First-principles data

Within r²SCAN+rVV10, glassy 70.1ZnO-9.6In₂O₃-16.9GeO₂-3.4Ga₂O₃ (mol%) (remark: a learned potential made the glass) is found to have a mean Born charge of Ga of 2.86 e, a mean Born charge of Ge of 3.33 e, a mean Born charge of In of 3.20 e, a mean Born charge of O of -2.02 e and a mean Born charge of Zn of 2.13 e.
Within r²SCAN+rVV10, amorphous N52Si48 at 2.539 g/cm³ (remark: a learned potential made the glass) is found to have a mean Born charge of N of -2.58 e and a mean Born charge of Si of 2.80 e.
glassy As₃₁Se₅₈Te₁₁ was studied in r²SCAN+rVV10 (remark: a learned potential made the glass), where its mean Born charge of As equals 1.77 e, its mean Born charge of Se equals -1.08 e and its mean Born charge of Te equals 0.79 e.
glassy 65.8SiO₂-21.5Al₂O₃-12.8P₂O₅ (mol%) was studied in r²SCAN+rVV10 (remark: a learned potential made the glass), where its mean Born charge of Al equals 2.72 e, its mean Born charge of O equals -1.60 e, its mean Born charge of P equals 3.52 e and its mean Born charge of Si equals 3.19 e.